First-principles data

Within PET-OMat-S (machine-learned potential), a (100)-oriented surface of ordered Ta<sub>0.5</sub>Nb<sub>0.5</sub>P (Imm2) (5.0 Å slab) is found to have a surface energy γ of 2.56 J m-2.

Within LDA, tetragonal TiH<sub>2</sub> is found to have a density of states N(E) averaged over approximately E<sub>F</sub> ± 0.4 eV of 0.386 states/eV per atom.

Within GFN1-xTB (tight binding), chalcopyrite GaP<sub>0.5</sub>As<sub>0.5</sub> is found to have a G<sub>Hill</sub> of 33.73 GPa, a Young's modulus (Voigt–Reuss–Hill average) of 86.00 GPa, a C11 of 94.83 GPa, a C12 of 47.67 GPa, a C13 of 48.24 GPa and a C33 of 94.65 GPa.

An isolated sheet of 3R-MoSe<sub>2</sub> (4-layer) was studied in optB88-vdW (remark: doubtful), where its conduction band minimum below the vacuum level equals 4.17 eV.

Ge2Se3S (C2) was studied in PBE, where its average electron effective mass equals 0.55 m_0.

Mg2SiGeO6 (R3) was studied in MACE-MPA-0 (machine-learned potential), where its formation energy from the elements equals -2.49 eV/atom.

Within revPBE, the (0001) surface of corundum-type In2O3 (R-3c) (7.4 Å film) is found to have a calculated E<sub>g</sub> of 1.66 eV. In experiments on bulk In2O3 (corundum (α), R-3c), the optical gap is 3.7 eV.

Within PBEsol, a (001)-oriented surface of intermetallic MgAl (Fd-3m) (4.2 Å slab) is found to have an average nearest-neighbor distance ⟨d<sub>NN</sub>⟩ of 2.748 Å, an extent of the slab's atomic coordinates along the surface normal of 2.451 Å and a shortest interatomic contact of 2.667 Å.

Within PBEsol+D3(BJ), PbMg2IBr5 (Pm) (remark: doubtful) is found to have an average electron effective mass of 1.11 m_0.

Within PBEsol, the neutral Al vacancy (site 2 of 3) in GaAl<sub>5</sub>As<sub>6</sub> (gallium aluminum arsenide) (Pmm2) (24-atom supercell) is found to have an average outward displacement of the defect's nearest neighbors of -0.217 Å and a maximum host-atom displacement of 0.305 Å.

ordered Hf<sub>0.5</sub>Ti<sub>0.5</sub>NBr<sub>0.5</sub>Cl<sub>0.5</sub> (Pm) was studied in PBE+D3(BJ), where its crystal density equals 5.444 g cm⁻³, its average nearest-neighbor distance ⟨d<sub>NN</sub>⟩ equals 2.215 Å, its cell length a equals 8.040 Å, its length of lattice vector b equals 3.423 Å, its unit-cell edge length c equals 9.107 Å and its lattice angle β of the conventional cell equals 115.9 degrees.

Within PBE, a (100)-oriented surface of intermetallic Cu<sub>2</sub>Zn (I4/mmm) (3.9 Å slab) is found to have an electron work function of 4.18 eV.

Within r²SCAN, ordered Si<sub>2.5</sub>Ge<sub>0.5</sub>C<sub>2</sub> (Cm) (remark: doubtful: it includes the strain energy of another functional's geometry) is found to have an energy of mixing ΔE<sub>mix</sub> (reference states: Si<sub>3</sub>C<sub>2</sub> and Ge<sub>3</sub>C<sub>2</sub>, both in space group Cm) of 38.68 meV atom⁻¹.

The neutral H interstitial in intermetallic IrCo<sub>2</sub> (P-3m1) (27-atom supercell) was studied in PBEsol (remark: not the ground state), where its maximum host-atom displacement equals 0.041 Å.

Within PBEsol+D3(BJ), a neutral Al self-interstitial in intermetallic SrGaAl (P-6m2) (24-atom supercell, referenced to the pure elements) (remark: doubtful: it includes the strain energy of another functional's geometry) is found to have an E<sub>f</sub> of 0.72 eV.

Within LDA, Cd replacing Al (site 1 of 6) in intermetallic Ta<sub>2</sub>NbWAl<sub>12</sub> (Pmmm) (site fraction 1/24) (remark: doubtful: it includes the strain energy of another functional's geometry) is found to have a substitutional energy of 0.73 eV.

intermetallic Hg<sub>2</sub>PbSn (Cmmm) was studied in PET-OMAD-S (machine-learned potential) (remark: doubtful: it relaxed to a cell whose proportions differ from the given one's by over 8%), where its formation energy from the elements equals 0.02 eV/atom.

Within HSE06, Sn replacing Bi (site 2 of 3) in a sheet of Bi<sub>3</sub>SbTe<sub>6</sub> (site fraction 1/6) is found to have a calculated widest gap in the density of states around E<sub>F</sub> of 0.626 eV and a calculated electronic gap between occupied and empty levels of 0.000 eV.

Within PET-MAD-S 1.6 (machine-learned potential), intermetallic PtCuAl<sub>4</sub> (R-3m) is found to have a formation energy from the elements of -0.57 eV/atom.

A sheet of AuGaS2 (R3m) (1 layer) was studied in PBE+D3(BJ), where its energy of cleavage equals 0.46 J m-2.

Ge replacing Si in ZnSiN<sub>2</sub> (R3m) (site fraction 1/7) was studied in optB88-vdW (remark: doubtful: it includes the strain energy of another functional's geometry), where its substitutional energy equals 2.02 eV.

Within PBE, a (10-10)-oriented surface of WSiC<sub>2</sub> (P6<sub>3</sub>mc) (13.4 Å slab) is found to have a surface energy γ of 1.58 J m-2.

Within r²SCAN, CsInI2 (10-10) (P-3m1, No. 164) (9.0 Å slab) (remark: doubtful: it includes the strain energy of another functional's geometry) is found to have a surface energy γ of 0.08 J m-2.

An isolated sheet of ScGe<sub>2</sub>SbSe<sub>5</sub> (P3m1) (2-layer) was studied in LDA (remark: doubtful), where its electron work function equals 6.45 eV.

In replacing Sn (6-fold site) in Sn<sub>2</sub>GeSeTe<sub>2</sub> (P3m1) (site fraction 1/8) was studied in PBE, where its cell length a equals 4.297 Å, its unit-cell edge length c equals 11.08 Å, its doped-site bond distance d<sub>avg</sub>, averaged over the 6 nearest neighbours equals 3.202 Å and its relative change in volume per atom equals -0.946 %.

Within r²SCAN, ScS (Immm) is found to have a density of states N(E) averaged over approximately E<sub>F</sub> ± 0.4 eV of 0.521 states/eV per atom.

Within PBE+D3(BJ), an isolated sheet of NbAlN<sub>2</sub>Br<sub>2</sub> (Pm) (1L) is found to have a formation energy from the elements of -0.86 eV/atom.

Mo substituting for Nb in YNbO4 (P2/c) (1 in 4) was studied in r²SCAN, where its substitutional energy equals 3.30 eV.

Within PET-OMat-S (machine-learned potential), a (100)-oriented surface of white tin (Sn) (5.9 Å slab) is found to have a surface energy γ of 0.28 J m-2. Experimentally, Sn (I41/amd) has a mean surface energy of 0.68 J/m² (polycrystal).

Within PBE+D3(BJ), Al replacing Ge in ordered Sn<sub>0.5</sub>Ge<sub>0.5</sub>S<sub>2</sub> (I4<sub>1</sub>/a) (site fraction 1/10) is found to have a substitutional energy of -0.94 eV.

Within PBE, a (001)-oriented surface of NaSb (sodium antimonide) (P2<sub>1</sub>/c) (16.7 Å slab) is found to have an average nearest-neighbor distance ⟨d<sub>NN</sub>⟩ of 3.064 Å, an extent of the slab's atomic coordinates along the surface normal of 15.24 Å and a shortest interatomic contact of 2.893 Å.

The neutral W vacancy (site 2 of 3) in ordered W<sub>0.75</sub>Mo<sub>0.25</sub>O<sub>3</sub> (P4) (32-atom supercell, referenced to the pure elements) was studied in r²SCAN (remark: doubtful: it includes the strain energy of another functional's geometry), where its E<sub>f</sub> equals 18.09 eV.